According to DFT (r2SCAN), Au2FePt (No. 99) has a Fe-site μ_spin magnitude (incl. SOC) of 3.29 μB, a Pt-site μ_spin magnitude (incl. SOC) of 0.30 μB and a total spin magnetic moment with spin-orbit coupling of 3.52 μB per formula unit.

According to DFT (r2SCAN), Ge2Ir2NbV (No. 6) has a formation energy from the elements of -0.63 eV/atom.

At the DFT (r2SCAN) level, Ni6P4Sc (No. 187) shows a Ni–P nearest-neighbor distance of 2.19 Å and a Sc–P nearest-neighbor distance of 2.73 Å.

At the DFT (r2SCAN) level, CuGa2Ti (No. 123) shows a reflection dip wavelength λ_dip of 610 nm and a reflectivity at the bottom of the spectral dip of 46 %.